Calculated properties

## aqueous [Fe(H2O)6]³⁺, octahedral, sextet
B3LYP-D4/C-PCM with no outer waters results
minimum Fe–O(H2O) bond distance: 2.031 Å
maximum Fe–O distance to coordinated water: 2.036 Å

## amorphous In-Ga-Zn oxide (In:Ga:Zn = 3:1:2), In atom (bonded to 5 O; to 6 O without the defect; 3.90 Å from the defect) at an O vacancy holding one H (charge +1; as H on metal; the missing O was bonded to 1 In, 1 Ga and 2 Zn; nearest metals Ga at 1.7 Å, In at 2.2 Å, Zn at 2.9 Å, Zn at 3.0 Å and Zn at 3.0 Å)
r²SCAN results
remark: such values missed their lab check, which had only other elements; a learned potential made the glass; includes a lasting rearrangement of the glass
¹¹⁵In C_Q: -402 MHz
asymmetry parameter of the nuclear quadrupole interaction: 0.63

## amorphous Ga2O3, O atom (bonded to 3 Ga; 3.08 Å from the defect) at interstitial H (charge +1; as a hydroxyl; nearest metals Ga at 2.4 Å, Ga at 2.5 Å, Ga at 2.6 Å, Ga at 2.7 Å and Ga at 3.2 Å)
LAK on r2SCAN geometries results
remark: such values missed their lab check; a learned potential made the glass
¹⁷O quadrupole coupling C_Q (eQV_zz/h): 5.59 MHz

## niobium metal (space group Im-3m, #229), Re replacing Nb at the coherent twin interface with (112) twin plane, after sliding sideways from the ideal structure
RPBE on r2SCAN geometries results
remark: not checked against measurements
ΔE_seg (site adjacent to the fault plane, nearest position, negative = segregation favored): 0.228 eV
segregation energy at the lowest-energy site near the fault (negative = bound): 0.057 eV

## reaction GaF2(NH2)(g) + e⁻ → GaF2⁺(g) + NH2(g) + 2e⁻
CCSD(T)//ωB97X-D3(BJ) results
remark: not checked against measurements
thermodynamic energy threshold E_thr at 0 K: 13.05 eV

## anatase TiO2 (space group I41/amd), Ce on Ti's site
HSE results
remark: less sure for a partly filled d or f shell; the carriers may be the host's own; a charge may not be stable; the host's gap is unsure; not checked against measurements
(3+/2+) CTL above the VBM: 0.80 eV
(3+/2+) CTL below the CBM: 2.89 eV
(2+/0) CTL above the VBM: 1.08 eV
(2+/0) CTL below the CBM: 2.61 eV

## an isolated pair of neutral As and Se atoms, lowest electronic state found
scalar-relativistic r2SCAN results
energy of the next electron configuration found above the lowest at 0.25 Å separation: 0.36 eV
energy of the next electron configuration found above the lowest at 0.4 Å separation: 0.67 eV
energy of the next electron configuration found above the lowest at 0.5 Å separation: 0.66 eV
energy of the next electron configuration found above the lowest at 0.6 Å separation: 0.61 eV
energy of the next electron configuration found above the lowest at 0.7 Å separation: 0.50 eV

## reaction MoCp(CO)(NO)* → MoCp(NO)* + CO* on Mo(321)
harmonic transition-state theory on r2SCAN+rVV10//rev-vdW-DF2 results
remark: the same calculation in rev-vdW-DF2 missed its lab check on barriers; the barrier may be far too high, as the path may not begin at the reactant's lowest pose; only an estimate, as no saddle converged
log10 kf(200 °C) in s⁻¹: 6.5
log10 kf(300 °C) in s⁻¹: 7.5
log10 kf(400 °C) in s⁻¹: 8.3
log10(k_rev/s⁻¹) at 300 °C, per site at unit coverages: 7.2